{"compound": "AgAuP3", "space_group": "C2/m", "method": "r²SCAN", "highest phonon frequency [cm-1]": 483, "mean phonon frequency [cm-1]": 225, "Debye temperature of the mean phonon frequency [K]": 432, "widest phonon gap [cm-1]": 16, "zero point energy [meV/atom]": 41.9, "isochoric specific heat at 298 K [J/(g K)]": 0.275}
{"compound": "BiPtTeO6", "space_group": "P-31c", "method": "r²SCAN", "remark": "has imaginary modes; may be too low, without LO-TO splitting", "highest phonon frequency [cm-1]": 608}
{"compound": "AgSeF6", "space_group": "P312", "method": "r²SCAN", "remark": "has imaginary modes; may be too low, without LO-TO splitting", "highest phonon frequency [cm-1]": 475}
{"compound": "RbDyZnTe3", "space_group": "Cmcm", "method": "r2SCAN+rVV10", "highest phonon frequency [cm-1]": 196, "highest longitudinal phonon frequency at gamma [cm-1]": 196, "mean phonon frequency [cm-1]": 98, "Debye temperature of the mean phonon frequency [K]": 188, "widest phonon gap [cm-1]": 0, "zero point energy [meV/atom]": 18.2}
{"compound": "RbLaS2", "space_group": "R-3m", "method": "r2SCAN+rVV10", "highest phonon frequency [cm-1]": 286, "highest longitudinal phonon frequency at gamma [cm-1]": 286, "mean phonon frequency [cm-1]": 146, "Debye temperature of the mean phonon frequency [K]": 280, "widest phonon gap [cm-1]": 21, "zero point energy [meV/atom]": 27.2}
{"compound": "CsSb2F7", "space_group": "C2/c", "method": "r²SCAN", "highest phonon frequency [cm-1]": 572, "highest longitudinal phonon frequency at gamma [cm-1]": 569, "mean phonon frequency [cm-1]": 221, "Debye temperature of the mean phonon frequency [K]": 423, "widest phonon gap [cm-1]": 85, "zero point energy [meV/atom]": 41.0}
{"compound": "TaS3", "space_group": "P21/m", "method": "r2SCAN+rVV10", "remark": "may be too low, without LO-TO splitting", "highest phonon frequency [cm-1]": 397}
{"compound": "hexagonal LiAl2(OH)6Cl", "method": "r2SCAN+rVV10", "highest phonon frequency [cm-1]": 3715, "mean phonon frequency [cm-1]": 891, "Debye temperature of the mean phonon frequency [K]": 1709, "widest phonon gap [cm-1]": 2618, "zero point energy [meV/atom]": 165.7, "isochoric specific heat at 298 K [J/(g K)]": 1.11}
{"compound": "CsNi2F6", "space_group": "Fd-3m", "method": "r2SCAN+U", "remark": "may be too low, without LO-TO splitting", "highest phonon frequency [cm-1]": 529}
{"compound": "CF-type CaAl2O4", "method": "r²SCAN", "highest phonon frequency [cm-1]": 812, "highest longitudinal phonon frequency at gamma [cm-1]": 812, "mean phonon frequency [cm-1]": 441, "Debye temperature of the mean phonon frequency [K]": 846, "widest phonon gap [cm-1]": 0, "zero point energy [meV/atom]": 82.0}
{"compound": "Ba5V3O12F apatite", "method": "r²SCAN", "highest phonon frequency [cm-1]": 895, "highest longitudinal phonon frequency at gamma [cm-1]": 895, "mean phonon frequency [cm-1]": 322, "Debye temperature of the mean phonon frequency [K]": 618, "widest phonon gap [cm-1]": 367, "zero point energy [meV/atom]": 59.9}
{"compound": "Ag3NbSe4", "space_group": "P-43m", "method": "r2SCAN+rVV10", "highest phonon frequency [cm-1]": 289, "highest longitudinal phonon frequency at gamma [cm-1]": 286, "mean phonon frequency [cm-1]": 139, "Debye temperature of the mean phonon frequency [K]": 267, "widest phonon gap [cm-1]": 52, "zero point energy [meV/atom]": 25.9}
{"compound": "BaBi2Mo4O16", "space_group": "C2/c", "method": "r²SCAN", "highest phonon frequency [cm-1]": 975, "mean phonon frequency [cm-1]": 352, "Debye temperature of the mean phonon frequency [K]": 676, "widest phonon gap [cm-1]": 228, "zero point energy [meV/atom]": 65.5, "isochoric specific heat at 298 K [J/(g K)]": 0.367}
{"compound": "BaTi6O13", "space_group": "P-1", "method": "r²SCAN", "highest phonon frequency [cm-1]": 863, "highest longitudinal phonon frequency at gamma [cm-1]": 863, "mean phonon frequency [cm-1]": 378, "Debye temperature of the mean phonon frequency [K]": 725, "widest phonon gap [cm-1]": 14, "zero point energy [meV/atom]": 70.3}
{"compound": "CaGe4O9", "space_group": "C2", "method": "r²SCAN", "highest phonon frequency [cm-1]": 939, "highest longitudinal phonon frequency at gamma [cm-1]": 937, "mean phonon frequency [cm-1]": 414, "Debye temperature of the mean phonon frequency [K]": 794, "widest phonon gap [cm-1]": 82, "zero point energy [meV/atom]": 77.0}
{"compound": "γ-eucryptite (LiAlSiO4)", "method": "r²SCAN", "highest phonon frequency [cm-1]": 1146, "highest longitudinal phonon frequency at gamma [cm-1]": 1146, "mean phonon frequency [cm-1]": 507, "Debye temperature of the mean phonon frequency [K]": 973, "widest phonon gap [cm-1]": 120, "zero point energy [meV/atom]": 94.3}
{"compound": "Ca3GeO4Cl2", "space_group": "Pnma", "method": "r²SCAN", "highest phonon frequency [cm-1]": 786, "highest longitudinal phonon frequency at gamma [cm-1]": 786, "mean phonon frequency [cm-1]": 292, "Debye temperature of the mean phonon frequency [K]": 560, "widest phonon gap [cm-1]": 159, "zero point energy [meV/atom]": 54.2}
{"compound": "CuF3", "space_group": "P6322", "method": "r²SCAN", "highest phonon frequency [cm-1]": 578, "highest longitudinal phonon frequency at gamma [cm-1]": 578, "mean phonon frequency [cm-1]": 316, "Debye temperature of the mean phonon frequency [K]": 607, "widest phonon gap [cm-1]": 0, "zero point energy [meV/atom]": 58.8}
{"compound": "T′-Nd2CuO4", "space_group": "I4/mmm", "method": "r²SCAN", "highest phonon frequency [cm-1]": 595, "highest longitudinal phonon frequency at gamma [cm-1]": 563, "mean phonon frequency [cm-1]": 289, "Debye temperature of the mean phonon frequency [K]": 554, "widest phonon gap [cm-1]": 0, "zero point energy [meV/atom]": 53.7}
{"compound": "BaCaMgSbAs", "space_group": "Cmc21", "method": "r2SCAN+rVV10", "highest phonon frequency [cm-1]": 311, "highest longitudinal phonon frequency at gamma [cm-1]": 296, "mean phonon frequency [cm-1]": 141, "Debye temperature of the mean phonon frequency [K]": 270, "widest phonon gap [cm-1]": 9, "zero point energy [meV/atom]": 26.2}
{"compound": "AgCuPO4", "space_group": "P21/c", "method": "r²SCAN", "highest phonon frequency [cm-1]": 1097, "mean phonon frequency [cm-1]": 408, "Debye temperature of the mean phonon frequency [K]": 782, "widest phonon gap [cm-1]": 248, "zero point energy [meV/atom]": 75.8, "isochoric specific heat at 298 K [J/(g K)]": 0.470}
{"compound": "BaEu2PtO5", "space_group": "P-4b2", "method": "r²SCAN", "remark": "may be too low, without LO-TO splitting", "highest phonon frequency [cm-1]": 652}
{"compound": "MgAlBO4", "space_group": "Pnma", "method": "r²SCAN", "highest phonon frequency [cm-1]": 1223, "highest longitudinal phonon frequency at gamma [cm-1]": 1223, "mean phonon frequency [cm-1]": 546, "Debye temperature of the mean phonon frequency [K]": 1047, "widest phonon gap [cm-1]": 35, "zero point energy [meV/atom]": 101.5}
{"compound": "V3GeC", "space_group": "Cmcm", "method": "r²SCAN", "highest phonon frequency [cm-1]": 724, "mean phonon frequency [cm-1]": 317, "Debye temperature of the mean phonon frequency [K]": 608, "widest phonon gap [cm-1]": 226, "zero point energy [meV/atom]": 58.9, "isochoric specific heat at 298 K [J/(g K)]": 0.425}
{"compound": "Ag6TaF12", "space_group": "R-3", "method": "r²SCAN", "remark": "may be too low, without LO-TO splitting", "highest phonon frequency [cm-1]": 679}
{"compound": "K2CuVS4", "space_group": "Fddd", "method": "r2SCAN+rVV10", "highest phonon frequency [cm-1]": 503, "highest longitudinal phonon frequency at gamma [cm-1]": 503, "mean phonon frequency [cm-1]": 203, "Debye temperature of the mean phonon frequency [K]": 389, "widest phonon gap [cm-1]": 103, "zero point energy [meV/atom]": 37.7}
{"compound": "Zn4O3S", "space_group": "I-42m", "method": "r²SCAN", "highest phonon frequency [cm-1]": 531, "highest longitudinal phonon frequency at gamma [cm-1]": 526, "mean phonon frequency [cm-1]": 285, "Debye temperature of the mean phonon frequency [K]": 547, "widest phonon gap [cm-1]": 60, "zero point energy [meV/atom]": 53.0}
{"compound": "α-GaPO4", "space_group": "P3121", "method": "r²SCAN", "highest phonon frequency [cm-1]": 1194, "highest longitudinal phonon frequency at gamma [cm-1]": 1194, "mean phonon frequency [cm-1]": 505, "Debye temperature of the mean phonon frequency [K]": 969, "widest phonon gap [cm-1]": 353, "zero point energy [meV/atom]": 94.0}
{"compound": "ZnInPS", "space_group": "R3m", "method": "r²SCAN", "highest phonon frequency [cm-1]": 382, "highest longitudinal phonon frequency at gamma [cm-1]": 366, "mean phonon frequency [cm-1]": 202, "Debye temperature of the mean phonon frequency [K]": 388, "widest phonon gap [cm-1]": 14, "zero point energy [meV/atom]": 37.6}
{"compound": "Zn5SeS4", "space_group": "I-4m2", "method": "r²SCAN", "highest phonon frequency [cm-1]": 335, "highest longitudinal phonon frequency at gamma [cm-1]": 335, "mean phonon frequency [cm-1]": 201, "Debye temperature of the mean phonon frequency [K]": 385, "widest phonon gap [cm-1]": 25, "zero point energy [meV/atom]": 37.3}
{"compound": "LiMnSb", "space_group": "P4/nmm", "method": "r²SCAN", "highest phonon frequency [cm-1]": 350, "highest longitudinal phonon frequency at gamma [cm-1]": 344, "mean phonon frequency [cm-1]": 178, "Debye temperature of the mean phonon frequency [K]": 341, "widest phonon gap [cm-1]": 15, "zero point energy [meV/atom]": 33.1}
{"compound": "BaAg2ZnF8", "space_group": "P-1", "method": "r²SCAN", "highest phonon frequency [cm-1]": 501, "highest longitudinal phonon frequency at gamma [cm-1]": 496, "mean phonon frequency [cm-1]": 218, "Debye temperature of the mean phonon frequency [K]": 418, "widest phonon gap [cm-1]": 0, "zero point energy [meV/atom]": 40.5}